According to r²SCAN, B$_3$Ca$_4$O$_{10}$Tb (Cm) has a bulk modulus K of 110 GPa.

At the r²SCAN level, Cr$_4$CuSe$_8$V (F-43m) shows a bulk modulus K of 79 GPa.